CsLaP4O12 (001) (P2_1) (top layer O (out of PO), then P (out of PO) and O) was studied in r2SCAN, where its ESS − EV (filled surface states) equals 0.51 eV, its unoccupied surface-state position below the conduction band edge equals 0.11 eV and its direction-averaged surface stress (tensile positive) equals 0.3 N/m.

The (001) surface of YBiO4 (P2/c) (ending in O over O and YBi) was studied in r2SCAN, where its ESS − EV (filled surface states) equals 0.90 eV and its direction-averaged surface stress (tensile positive) equals -0.9 N/m.

The (010) surface plane of gadolinium bismuth oxide (GdBiO3) (Cm) (top layer Gd, then 2 O) was studied in r2SCAN, where its ESS − EV (filled surface states) equals 0.19 eV and its direction-averaged surface stress (tensile positive) equals 1.3 N/m.

Within r2SCAN+rVV10, C3H6MnN4O4 (010) (Pca2_1) (top layer N, then N and N) is found to have an ESS − EV (filled surface states) of 0.19 eV and a direction-averaged surface stress (tensile positive) of 0.3 N/m.

The (112) surface of NiSeO4 (Cmcm) (ending in O over O) was studied in r2SCAN+U, where its ESS − EV (filled surface states) equals 0.42 eV, its unoccupied surface-state position below the conduction band edge equals 0.12 eV and its direction-averaged surface stress (tensile positive) equals 0.9 N/m.

cubic Rb2S (110) (top layer Rb2S, then Rb2S) was studied in r2SCAN+rVV10, where its ESS − EV (filled surface states) equals 0.20 eV and its direction-averaged surface stress (tensile positive) equals 0.2 N/m.

The (110) surface of BaSi6N8 (Imm2) (ending in half a plane of Ba over N) was studied in r2SCAN, where its ESS − EV (filled surface states) equals 0.12 eV, its unoccupied surface-state position below the conduction band edge equals 0.79 eV and its direction-averaged surface stress (tensile positive) equals -0.8 N/m.

Within r2SCAN, the (110) surface plane of lanthanum gallium titanium oxide (LaGaTiO5) (C2/c) (top layer O, then LaGaO) is found to have an ESS − EV (filled surface states) of 0.22 eV and a direction-averaged surface stress (tensile positive) of 1.6 N/m.

Within r2SCAN, the (001) surface of BaLa2O4 (Pnma) (ending in O over O and Ba) is found to have an ESS − EV (filled surface states) of 0.16 eV, an unoccupied surface-state position below the conduction band edge of 0.17 eV and a direction-averaged surface stress (tensile positive) of -0.4 N/m.

Within r2SCAN, the (010) surface plane of strontium magnesium fluoride (SrMgF4) (Cmc2_1) (top layer F, then SrF) is found to have an ESS − EV (filled surface states) of 0.37 eV and a direction-averaged surface stress (tensile positive) of 0.3 N/m.

The (110) surface of MgV2O4 (I41/a) (ending in half a plane of Mg over V2O4, pattern: 2 of 2 that end so) was studied in r2SCAN+U, where its ESS − EV (filled surface states) equals 0.30 eV and its direction-averaged surface stress (tensile positive) equals 0.9 N/m.

Within r2SCAN, wurtzite-derived Mg2SbN3 (010) (Cmc2_1) (top layer Mg2SbN3, then Mg2SbN3) is found to have an ESS − EV (filled surface states) of 0.24 eV, an unoccupied surface-state position below the conduction band edge of 0.44 eV and a direction-averaged surface stress (tensile positive) of -1.0 N/m.

The (001) surface of PrGaO3 (Pnma) (ending in 2 O over O) was studied in r2SCAN (remark: 4f levels left out), where its ESS − EV (filled surface states) equals 0.26 eV, its unoccupied surface-state position below the conduction band edge equals 1.12 eV and its direction-averaged surface stress (tensile positive) equals 2.7 N/m.

Within r2SCAN, the (101) surface plane of rubidium lithium oxide (RbLiO) (Pnma) (top layer 2 Rb, then O) is found to have an ESS − EV (filled surface states) of 0.35 eV and a direction-averaged surface stress (tensile positive) of 0.5 N/m.

Within r2SCAN, K2InCl5·H2O (100) (Pnma) (top layer Cl, then O) is found to have an ESS − EV (filled surface states) of 0.13 eV and a direction-averaged surface stress (tensile positive) of 0.4 N/m.

The (100) surface plane of cadmium beryllium sulfide (Cd4BeS5) (I-4) (top layer Cd, then S) was studied in r2SCAN, where its ESS − EV (filled surface states) equals 0.22 eV and its direction-averaged surface stress (tensile positive) equals 0.4 N/m.

Cs2KRh(CN)6 (010) (P2_1/c) (top layer N, then CN and C) was studied in r2SCAN, where its ESS − EV (filled surface states) equals 0.53 eV and its direction-averaged surface stress (tensile positive) equals -0.1 N/m.

KClO3 (011) (Pnma) (top layer O, then K) was studied in r2SCAN, where its ESS − EV (filled surface states) equals 0.21 eV and its direction-averaged surface stress (tensile positive) equals 0.2 N/m.

Within r2SCAN, the (110) surface plane of ruthenium selenide (RuSe2) (Pa-3) (top layer Se, then Ru2Se2) is found to have an ESS − EV (filled surface states) of 0.32 eV and a direction-averaged surface stress (tensile positive) of 0.3 N/m.

Within r2SCAN+rVV10, the (110) surface of vacancy-ordered double perovskite Cs2TeCl6 (Fm-3m) (ending in half a plane of Cl over Cs2TeCl2) is found to have an ESS − EV (filled surface states) of 0.10 eV and a direction-averaged surface stress (tensile positive) of 0.0 N/m.

Within r2SCAN, the (101) surface plane of zhangpeishanite (BaClF) (top layer Cl, then F) is found to have an ESS − EV (filled surface states) of 0.39 eV and a direction-averaged surface stress (tensile positive) of 0.8 N/m.

Within r2SCAN, the (100) surface plane of tantalum vanadium oxide (Ta9VO25) (I-4) (top layer a half layer of O, then TaO2) is found to have an ESS − EV (filled surface states) of 0.36 eV and a direction-averaged surface stress (tensile positive) of 2.7 N/m.

MgSi2B12 (100) (Pnma) (top layer Mg, then 2 Si) was studied in r2SCAN, where its ESS − EV (filled surface states) equals 0.95 eV, its unoccupied surface-state position below the conduction band edge equals 0.82 eV and its direction-averaged surface stress (tensile positive) equals 0.4 N/m.

Within r2SCAN, the (241) surface of Mg3ZnO4 (Cmmm) (ending in Mg3ZnO4 over Mg3ZnO4) is found to have an ESS − EV (filled surface states) of 0.92 eV, an unoccupied surface-state position below the conduction band edge of 1.25 eV and a direction-averaged surface stress (tensile positive) of 1.4 N/m.

wurtz-stannite AgCd2GaS4 (010) (top layer Cd2S2, then GaS) was studied in r2SCAN, where its ESS − EV (filled surface states) equals 0.16 eV and its direction-averaged surface stress (tensile positive) equals 0.1 N/m.

Within r2SCAN, triclinic Ca5(AsO4)3F apatite (001) (top layer CaF, then As) is found to have an ESS − EV (filled surface states) of 1.88 eV, an unoccupied surface-state position below the conduction band edge of 2.50 eV and a direction-averaged surface stress (tensile positive) of -1.1 N/m.

Ba3(BO3)2 (0001) (R-3c) (top layer BO3, then 3 Ba) was studied in r2SCAN, where its ESS − EV (filled surface states) equals 0.29 eV and its direction-averaged surface stress (tensile positive) equals 0.0 N/m.

The (001) surface plane of chromium niobium oxide (CrNbO4) (C2/m) (top layer 2 O, then Cr) was studied in r2SCAN+U, where its ESS − EV (filled surface states) equals 0.48 eV and its direction-averaged surface stress (tensile positive) equals 3.6 N/m.

K2VO2F3 (101) (Pnma) (top layer 2 O, then K) was studied in r2SCAN, where its ESS − EV (filled surface states) equals 0.55 eV, its unoccupied surface-state position below the conduction band edge equals 0.27 eV and its direction-averaged surface stress (tensile positive) equals -0.1 N/m.

Within r2SCAN, BaBi2B4O10 (010) (P2_1/c) (top layer a half layer of O, then O, BaBO2, B, BO, Bi, O, Bi, BO, 2 O, 2 O, BO, Bi, O, Bi, BO, B, BaBO2, O and 4 O) is found to have an ESS − EV (filled surface states) of 0.72 eV, an unoccupied surface-state position below the conduction band edge of 0.58 eV and a direction-averaged surface stress (tensile positive) of 0.3 N/m.

Within r2SCAN, Na3BS3 (001) (C2/c) (top layer a half layer of Na, then BS3) is found to have an ESS − EV (filled surface states) of 0.15 eV and a direction-averaged surface stress (tensile positive) of -0.3 N/m.

Within r2SCAN+rVV10, the (012) surface of CsAuTe (Pmma) (ending in Te over Cs) is found to have an ESS − EV (filled surface states) of 0.12 eV and a direction-averaged surface stress (tensile positive) of 0.1 N/m.